Cs₂CdZn₂O₄ (space group C2/m); r2SCAN meta-GGA; 5p-projected electron count per Cs site in the occupied bands: 5.9; occupied Cs 5p band centre relative to the VBM: -8.26 eV; 4d-projected electron count per Cd site in the occupied bands: 9.9; occupied Cd 4d band centre relative to the VBM: -7.18 eV; 3d-projected electron count per Zn site in the occupied bands: 9.9; occupied Zn 3d band centre relative to the VBM: -5.13 eV
Ac₂FeInO₆ (space group C2/m); r2SCAN+U; 6d-projected electron count per Ac site in the occupied bands: 1.1; occupied Ac 6d band centre relative to the VBM: -3.01 eV; 5f-projected electron count per Ac site in the occupied bands: 0.4; occupied Ac 5f band centre relative to the VBM: -2.74 eV; 2p-projected electron count per O site in the occupied bands: 4.9; occupied O 2p band centre relative to the VBM: -2.50 eV
V₃FeGa₂ (space group Cmmm); r2SCAN meta-GGA; mean atoms-in-molecules (AIM) basin volume for V: 11.8 Å3; mean atoms-in-molecules (AIM) basin volume for Fe: 14.6 Å3; mean atoms-in-molecules (AIM) basin volume for Ga: 16.1 Å3
AgCu₂SnTe₄ (space group I4̄2m); r2SCAN+rVV10; interband contribution to ε2 at 0.5 eV: 14; interband contribution to ε2 at 0.75 eV: 11; interband contribution to ε2 at 1 eV: 4.3; interband contribution to ε2 at 1.25 eV: 4.9; interband contribution to ε2 at 1.5 eV: 8.4; interband contribution to ε2 at 2 eV: 4.7